Computed values

We ran SCAN+rVV10 on a neutral Te-site vacancy (next to 1 Cu and 2 Pt) in monoclinic PtCuTe$_4$ (P2/m) (48-atom cell, from the pure elements) (remark: doubtful: it includes the strain energy of another functional's geometry) and found that its formation enthalpy is 1.42 eV.
We ran PET-MAD-S 1.6 (machine-learned potential) on zircon-type ScAsO4 (I41/amd) and found that its K$_0$ is 154 GPa.
We ran HSE06 on Hf substituting for In (site 3 of 7) in In7AlP2Sb6 (Pm) (1 in 14) (remark: doubtful: it includes the strain energy of another functional's geometry) and found that its energy of substitution is 0.83 eV.
When the (110) surface of RhCu4Zn5 (P4/mmm) (6.3 Å film) is calculated with BEEF-vdW, the D(E) averaged from about 0.2 eV below to about 0.2 eV above E$_F$ is 0.360 states/eV per atom.
We ran HSE06 on Pb at the Ag position in monoclinic SrLa$_2$Ag$_2$Al$_7$ (C2/m) (1 in 6) and found that its energy of substitution is 0.69 eV.
We ran r²SCAN on the (110) surface of TaW2Mo4 (I4mm) (11.1 Å film) (remark: doubtful) and found that its D(E) averaged from about 0.2 eV below to about 0.2 eV above E$_F$ is 0.674 states/eV per atom.
We ran SevenNet-l3i5 (machine-learned potential) on a neutral Sb self-interstitial in tetragonal Sr$_2$Ag$_4$SbAs$_3$ (P-4m2) (30-atom cell, from the pure elements) and found that its formation enthalpy is 1.20 eV.
We ran MACE-MPA-0 (machine-learned potential) on a neutral Se interstitial in Cd7S5Se2 (I-4m2) (28-atom cell, from the pure elements) and found that its formation enthalpy is 1.50 eV.